Calculated properties

formula, method, calculated E_gap [eV], expt.
alpha-Bi2O3, GW (G0W0 from PBEsol), 3.09, band gap = 2.8 eV (approximate)